DFT results

Formula	Space group	System	Theory	Remark	Classical capture barrier from the configuration-coordinate curves (electron capture at charge +1) [eV]	Marcus capture barrier (electron capture at charge +1) [eV]
monoclinic HfO2	P2_1/c, monoclinic	interstitial hafnium, total spin moment of 1 μB in the +1 charge state and 0 μB in the 0 charge state, with a metastable structure in the +1 charge state	r2SCAN	such barriers missed their lab check, and real ones can be far lower	0.01	0.00